DFT results

- ScRhCuSn in F-43m, No. 216: r²SCAN volume per atom 16.4 Å^3/atom
- Sc₃IrGa₃ in C2/m, No. 12: r²SCAN 3d orbital population per Sc atom (occupied states) 1.7, E_F-referenced center of mass of the occupied Sc 3d partial DOS -1.71 eV, 5d orbital population per Ir atom (occupied states) 8.1, E_F-referenced center of mass of the occupied Ir 5d partial DOS -2.79 eV, 4s orbital population per Ga atom (occupied states) 1.2, E_F-referenced center of mass of the occupied Ga 4s partial DOS -6.59 eV
- ZrNbB₄ in P6/mmm, No. 191: r²SCAN Re ε_r at 633 nm wavelength -8.2, ε_2 at 633 nm 16
- La3Ag2Sn4 in C2/m: r²SCAN (ρλ)_max (worst transport axis) 45.9 ×10⁻¹⁶ Ω m²
- Ti4Mo3Ir in Pmmm: r²SCAN elastic constant C44 79.4 GPa, elastic constant C55 36.3 GPa, elastic constant C66 29.3 GPa
- CaGdO(BO₃) in Pnma, No. 62: HSE computed electronic band gap 5.82 eV
- Ca3AgAu6Ge4 in Imm2: r²SCAN shear elastic modulus 23.5 GPa, tensile modulus 64.9 GPa, Poisson ratio (ν) 0.38, crystallographic density D_x 10.1 g cm⁻³, bulk modulus 87.7 GPa, universal anisotropy index (5G_V/G_R + K_V/K_R − 6) 0.66
- PdSiSb in P21/c: r²SCAN mean Bader basin volume V_Bader of Pd 18.9 Å3, mean Bader basin volume V_Bader of Si 15.8 Å3, mean Bader basin volume V_Bader of Sb 24.0 Å3
- TaMn₃Rh₄ in P4/mmm, No. 123: r²SCAN interband imaginary permittivity ε″ at 3 eV 21, interband imaginary permittivity ε″ at 5 eV 11
- LaRuAl in Pnma: r²SCAN mean Bader basin volume V_Bader of La 21.6 Å3, mean Bader basin volume V_Bader of Ru 28.5 Å3, mean Bader basin volume V_Bader of Al 11.9 Å3
- C₁₃H₁₃NO₃ in P-1, No. 2: HSE computed smallest valence-to-conduction band separation at the same k-point 3.73 eV, computed band gap including spin-orbit coupling 3.73 eV
- Na₂Cu₂Se₃ in C2/m, No. 12: HSE computed electronic band gap 0.00 eV
- CaH₂Cl₆ in C2/c, No. 15: r2SCAN+rVV10 shifted to the HSE06 gap threshold energy for direct absorption of 1 per micrometer 5.53 eV, computed offset of the absorption onset above the band gap 0.85 eV, threshold energy for direct absorption of 10 per micrometer 5.60 eV, optical absorption coefficient for vertical transitions at a wavelength of 589 nm 0.00 per μm, ideal solar conversion efficiency of a 0.5 micron thick PV cell without phonon-assisted absorption 0.0 %
- Y₆Pd₂Ga in Immm, No. 71: r²SCAN width of the hyperbolic frequency range 0.00 eV, average interband dielectric loss factor ε″ over the 800–2500 nm band 39
- Y₂ScZn in P4mm, No. 99: r²SCAN heat of formation -0.16 eV/atom
- Ca₂NiIr₂ in Immm, No. 71: r²SCAN shortest Ir–Ir distance 2.45 angstrom, distance between the nearest nickel and iridium atoms 2.53 angstrom, distance between the nearest calcium and nickel atoms 3.04 angstrom